Mg2CdZnS4 (Amm2); r2SCAN; orientationally averaged effective hole mass (harmonic average) 0.637 m_0
orthorhombic B3PN2 (Cmcm, #63); GFN1-xTB (tight binding) (remark: doubtful: the cells may differ in a second way, such as a distortion that only some of them made, so their differences needn't come from the stated change); orientationally averaged effective hole mass (harmonic average) 0.406 m_0
rhombohedral Ba2OsBiO6 (R-3, #148); r2SCAN+rVV10 (remark: not the ground state); orientationally averaged effective hole mass (harmonic average) 2.020 m_0; maximum spin magnetic moment on a single atom 1.621 μ_B
tetragonal Na2RaSiS4 (I-42m, #121); OFR2; orientationally averaged effective hole mass (harmonic average) 1.343 m_0